Computed values

1. c-Si, complex of the hydrogen interstitial and a substitutional palladium atom, charge +1, atom: Si with 1 H at 1.63 Å, 3 Si at 2.32 to 2.36 Å and 1 Pd at 2.48 Å, 1.6 Å from the defect: r²SCAN ΔSCF (remark: such values missed their lab check; one k-point can split like atoms by about 0.3 eV; the frozen core may make Si's shifts 10 to 20% too large; less sure, as charge may have moved towards the hole) final-state contribution to the Si 2p core-level shift relative to the perfect crystal -0.03 eV
2. bilayer of a-SiO2 on top of a-InGaZnO4, Si atom (bonded to 4 O at 1.58 to 1.76 Å; 3.0 Å from the defect's centre; 5.4 Å into the amorphous SiO2 from the interface) at an O vacancy (charge +2; 3.0 Å into the amorphous SiO2 from the interface) in a stack: PBEsol ΔSCF on HSE06 geometries (remark: atoms' shifts narrowly missed their lab check; one small model of the interface; includes a wider rearrangement of the stack; atoms move off their sites; the frozen core made Si's shifts 12% too large in test molecules) final-state relaxation component of the silicon 2p photoemission shift from the average line inside the amorphous SiO2 before the defect is introduced -0.13 eV